Simulation summary

amorphous Al$_2$O$_3$ with 7.2 OH per 100 Å² of surface, MoCl5 adsorbed on a full inhibitor layer of butanoic acid (bound by nPrCOOH + OH* → C4H7O2* + H2O; 4.5 per nm²), 1.11 nm² cell; transition-state theory on HSE06-D3(BJ)//r2SCAN+rVV10 (remark: not checked against measurements; one patch of a glass that a learned potential made; the slab has a lower form; with estimated vibrations); log10 of the rate constant of molecular desorption in s⁻¹ (250 °C): 12.3
Si-H-terminated α-cristobalite SiO$_2$(101) (4.9 groups/nm²), tricarbonyl(trimethylenemethane)ruthenium adsorbed, 1.63 nm² cell; transition-state theory on optB88-vdW//r2SCAN+rVV10 (remark: not checked against measurements); log10 of the rate constant of molecular desorption in s⁻¹ (150 °C): 11.6; log10 of the rate constant of molecular desorption in s⁻¹ (250 °C): 12.6
clean TiN(100), bis(ethylcyclopentadienyl)ruthenium adsorbed on a full inhibitor layer of isopropanol (bound by iPrOH → C3H7O* + ½ H2; 5.0 per nm²), 1.78 nm² cell; transition-state theory on optB88-vdW//r2SCAN+rVV10 (remark: not checked against measurements; its electronic state is in doubt; with estimated vibrations); log10 of the rate constant of molecular desorption in s⁻¹ (150 °C): 10.3; log10 of the rate constant of molecular desorption in s⁻¹ (250 °C): 11.8; log10 of the rate constant of molecular desorption in s⁻¹ (350 °C): 12.8
Ir (111), bare, full inhibitor layer of aniline (bound by aniline → aniline*), 1.59 nm² cell, 1.3 molecules per nm²; transition-state theory on r2SCAN+rVV10 (remark: this method missed its lab check on layers' densities and losses; one more molecule would fit); log10 of the rate constant of molecular desorption in s⁻¹ (150 °C): -8.1; log10 of the rate constant of molecular desorption in s⁻¹ (250 °C): -2.6; log10 of the rate constant of molecular desorption in s⁻¹ (350 °C): 1.1; log10 of the rate constant of molecular desorption in s⁻¹ (450 °C): 3.7
bare Ru(0001), tetraisopropoxohafnium adsorbed on a full inhibitor layer of (dimethylamino)trimethylsilane (bound by SiMe3(NMe2) → SiC5H14N* + ½ H2; 1.9 per nm²), 1.57 nm² cell; transition-state theory on optB88-vdW//r2SCAN+rVV10 (remark: not checked against measurements; with estimated vibrations); log10 of the rate constant of molecular desorption in s⁻¹ (150 °C): 12.0
Cu (111), bare, (cyclopentadienyl)tris(dimethylamido)hafnium adsorbed on a full inhibitor layer of hexafluoroacetylacetone (enol) (bound by Hhfac → C5HO2F6* + ½ H2; 2.7 per nm²), 1.48 nm² cell; transition-state theory on r2SCAN+rVV10 (remark: not checked against measurements; with estimated vibrations); log10 of the rate constant of molecular desorption in s⁻¹ (150 °C): 12.3
β-Si$_3$N$_4$(0001) slab carrying 6.0 OH and 6.0 NH surface groups per nm², H2O adsorbed on a full inhibitor layer of (dimethylamino)trimethylsilane (bound by SiMe3(NMe2) + H* → SiC3H9* + C2H7N; 2.0 per nm²), 1.50 nm² cell; transition-state theory on optB88-vdW//r2SCAN+rVV10 (remark: r2SCAN+rVV10 missed its lab check on layers' densities and losses; the slab has a lower form); log10 of the rate constant of molecular desorption in s⁻¹ (150 °C): 12.5
amorphous InGaZnO$_4$ with 6.9 OH per 100 Å² of surface, HfCl4 adsorbed on a full inhibitor layer of (dimethylamino)trimethylsilane (bound by SiMe3(NMe2) + H* → SiC3H9* + C2H7N; 3.4 per nm²), less one molecule per cell,, 1.16 nm² cell; transition-state theory on rev-vdW-DF2//r2SCAN+rVV10 (remark: not checked against measurements; it binds more strongly between the inhibitors; one patch of a glass that a learned potential made; the slab has a lower form; with estimated vibrations); log10 of the rate constant of molecular desorption in s⁻¹ (150 °C): 12.7
AlN(0001) with 0.75 ML NH$_2$ and 0.25 ML NH$_3$ on the surface Al atoms, after the reaction N-H* + MoF$_6$ → N-MoF$_5$* + HF, H2 adsorbed, 1.00 nm² cell; transition-state theory on ωB97M-V//r2SCAN+rVV10 (remark: not checked against measurements; the polar slab has an unscreened field; the precursor's own reaction is doubtful; the reference surface relaxed to a lower form); log10 of the rate constant of molecular desorption in s⁻¹ (150 °C): 12.9; log10 of the rate constant of molecular desorption in s⁻¹ (250 °C): 13.0; log10 of the rate constant of molecular desorption in s⁻¹ (350 °C): 13.0; log10 of the rate constant of molecular desorption in s⁻¹ (450 °C): 13.0
W (110), bare, Mo(CO)6 adsorbed on a full inhibitor layer of butanal (bound by butanal → C4H7O* + ½ H2; 4.0 per nm²), less one molecule per cell,, 1.48 nm² cell; transition-state theory on rev-vdW-DF2//r2SCAN+rVV10 (remark: not checked against measurements; with estimated vibrations); log10 of the rate constant of molecular desorption in s⁻¹ (150 °C): 12.5
H/Si(100)-(2×1) at one H per dimer atom, Si3H8 adsorbed, 1.18 nm² cell; transition-state theory on HSE06-D3(BJ)//r2SCAN+rVV10 (remark: not checked against measurements); log10 of the rate constant of molecular desorption in s⁻¹ (150 °C): 10.2; log10 of the rate constant of molecular desorption in s⁻¹ (250 °C): 11.5; log10 of the rate constant of molecular desorption in s⁻¹ (350 °C): 12.4; log10 of the rate constant of molecular desorption in s⁻¹ (450 °C): 13.0
amorphous HfO$_2$ with 6.7 OH per 100 Å² of surface, tetrakis(tert-butoxo)hafnium adsorbed on a full inhibitor layer of aniline (bound by aniline + OH* → C6H6N* + H2O; 4.2 per nm²), 1.19 nm² cell; transition-state theory on rev-vdW-DF2//r2SCAN+rVV10 (remark: not checked against measurements; crowded by its periodic images; one patch of a glass that a learned potential made; with estimated vibrations); log10 of the rate constant of molecular desorption in s⁻¹ (150 °C): 11.6